Computed values

crystal, space group, functional, remark, result
popovite (As2Cu5O10), -, the RPA on the spins' coupling (on r2SCAN+U's orbitals), -, energy of antiparallel relative to parallel spins in the random phase approximation -10 meV per magnetic atom
trirutile-type Li2MoF6, P42/mnm, the RPA on the spins' coupling (on r2SCAN+U's orbitals), too small to rank the orders, energy of antiparallel relative to parallel spins in the random phase approximation 0.0 meV per magnetic atom
VO, Pmmn, the RPA on the spins' coupling (on r2SCAN+U's orbitals), -, energy of antiparallel relative to parallel spins in the random phase approximation -404 meV per magnetic atom
cobalt(IV) oxide, C2/m, the RPA on the spins' coupling (on r2SCAN+U's orbitals), -, energy of antiparallel relative to parallel spins in the random phase approximation -68 meV per magnetic atom
murdochite-type MnNi6O8, -, the RPA on the spins' coupling (on r2SCAN+U's orbitals), -, energy of antiparallel relative to parallel spins in the random phase approximation -95 meV per magnetic atom
CrF6MnNa, P321, the RPA on the spins' coupling (on r2SCAN+U's orbitals), too small to rank the orders, energy of antiparallel relative to parallel spins in the random phase approximation -2 meV per magnetic atom
orthorhombic neodymium ferrite, -, the RPA on the spins' coupling (on r2SCAN+U's orbitals), -, energy of antiparallel relative to parallel spins in the random phase approximation -191 meV per magnetic atom; J_RPA for the M–X–M superexchange path -31.9 meV
O13P2V4, P1, the RPA on the spins' coupling (on r2SCAN+U's orbitals), too small to rank the orders, energy of antiparallel relative to parallel spins in the random phase approximation 0.0 meV per magnetic atom
O3-sodium ferrite, -, the RPA on the spins' coupling (on r2SCAN+U's orbitals), too small to rank the orders, energy of antiparallel relative to parallel spins in the random phase approximation -1 meV per magnetic atom
AlCa2CrO5, Ima2, the RPA on the spins' coupling (on r2SCAN+U's orbitals), -, energy of antiparallel relative to parallel spins in the random phase approximation -85 meV per magnetic atom; J_RPA for the M–X–M superexchange path -21.2 meV
CaIrF6, R-3, the RPA on the spins' coupling (on r2SCAN+U's orbitals), too small to rank the orders, energy of antiparallel relative to parallel spins in the random phase approximation 0.0 meV per magnetic atom
MnO6SnSr2, Fm-3m, the RPA on the spins' coupling (on r2SCAN+U's orbitals), -, energy of antiparallel relative to parallel spins in the random phase approximation -13 meV per magnetic atom
ZrV3O9, Cc, the RPA on the spins' coupling (on r2SCAN+U's orbitals), too small to rank the orders, energy of antiparallel relative to parallel spins in the random phase approximation 0.0 meV per magnetic atom
CuC4H4O4·H2O, P-1, the RPA on the spins' coupling (on r2SCAN+U's orbitals), -, energy of antiparallel relative to parallel spins in the random phase approximation -13 meV per magnetic atom
Co2La2O3S2, I4/mmm, the RPA on the spins' coupling (on r2SCAN+U's orbitals), -, energy of antiparallel relative to parallel spins in the random phase approximation -49 meV per magnetic atom
FeLa3O6, Cmc21, the RPA on the spins' coupling (on r2SCAN+U's orbitals), too small to rank the orders, energy of antiparallel relative to parallel spins in the random phase approximation 0.0 meV per magnetic atom
F4MnTl, C2/c, the RPA on the spins' coupling (on r2SCAN+U's orbitals), -, energy of antiparallel relative to parallel spins in the random phase approximation 0.0 meV per magnetic atom
CrLiO6Si2 pyroxene, C2/c, the RPA on the spins' coupling (on r2SCAN+U's orbitals), too small to rank the orders, energy of antiparallel relative to parallel spins in the random phase approximation -2 meV per magnetic atom
nickel(II) selenate, Cmcm, the RPA on the spins' coupling (on r2SCAN+U's orbitals), -, energy of antiparallel relative to parallel spins in the random phase approximation -8 meV per magnetic atom
O4SnV, Cmmm, the RPA on the spins' coupling (on r2SCAN+U's orbitals), too small to rank the orders, energy of antiparallel relative to parallel spins in the random phase approximation 1 meV per magnetic atom
CdMnTe2, R3m, the RPA on the spins' coupling (on r2SCAN+U's orbitals), -, energy of antiparallel relative to parallel spins in the random phase approximation -23 meV per magnetic atom; J_RPA for the M–X–M superexchange path -5.8 meV
ferrous dititanate, Cmcm, the RPA on the spins' coupling (on r2SCAN+U's orbitals), -, energy of antiparallel relative to parallel spins in the random phase approximation -14 meV per magnetic atom; J_RPA for the M–X–M superexchange path -6.8 meV
wolframite-type NiMoO4, P2/c, the RPA on the spins' coupling (on r2SCAN+U's orbitals), -, energy of antiparallel relative to parallel spins in the random phase approximation -10 meV per magnetic atom
MgMnO3, R-3, the RPA on the spins' coupling (on r2SCAN+U's orbitals), -, energy of antiparallel relative to parallel spins in the random phase approximation -5 meV per magnetic atom